Simulation summary

Compound, Space group, System, Functional, Remark, e²qQ/h for ²⁵Mg [MHz], Quadrupolar asymmetry parameter ηQ, net unpaired spin inside the atomic Voronoi polyhedron [electrons], s-orbital spin population in the atom's PAW sphere [electrons], Atomic p spin population ρp (PAW sphere) [electrons]
MgO, Fm-3m, "Li on Mg's site next to Na on Mg's site, charge -1, spin 1/2, about Cs symmetry, nucleus: Mg with 6 O at 2.03 to 2.14 Å, 2.03 Å from the atom with the most spin", HSE, "HSE06, which gave the structure, may spread the hole too far", 2.12, 0.85, -0.004, -0.002, -0.001